Computed values

Ni5Ti [Cmmm] by HSE06 → density of states N(E) averaged over approximately E_F ± 0.2 eV 0.480 states/eV per atom
Rh3W [Pm-3m] by vdW-DF-cx → density of states N(E) averaged over approximately E_F ± 0.2 eV 0.746 states/eV per atom, average electron speed at the Fermi level 3.878 10⁵ m/s, total-energy difference E − E_P63/mmc 59.09 meV/atom
Zn2Ca6N [Fm-3m], on the lattice of Ca6Mg2N by AM05 (remark: doubtful) → density of states N(E) averaged over approximately E_F ± 0.2 eV 0.830 states/eV per atom
MoHf4 [R-3m] by SG4 → density of states N(E) averaged over approximately E_F ± 0.2 eV 0.874 states/eV per atom, modulus of rigidity (Hill average) 51.03 GPa, Young's modulus (Voigt–Reuss–Hill average) 135.2 GPa, C11 199.0 GPa, C12 90.12 GPa, C13 84.83 GPa
beta-tin, +6.75% shear strain between [110] and [001] by optB86b-vdW → density of states N(E) averaged over approximately E_F ± 0.2 eV 0.504 states/eV per atom, average electron speed at the Fermi level 12.15 10⁵ m/s, total energy per atom referenced to zero strain 7.141 meV/atom, shearing stress (τ) 1.282 GPa
CSi3 [P-4m2] by r2SCAN → density of states N(E) averaged over approximately E_F ± 0.2 eV 0.084 states/eV per atom, modulus of rigidity (Hill average) 97.11 GPa, Young's modulus (Voigt–Reuss–Hill average) 234.1 GPa, C11 235.5 GPa, C12 66.56 GPa, C13 82.49 GPa
Ga2Au5Ca [Immm], on the lattice of CaAu5Si2 by PBEsol → density of states N(E) averaged over approximately E_F ± 0.2 eV 0.427 states/eV per atom
Al5Pt2Ta [I4/mmm] by r2SCAN+rVV10 → density of states N(E) averaged over approximately E_F ± 0.2 eV 0.285 states/eV per atom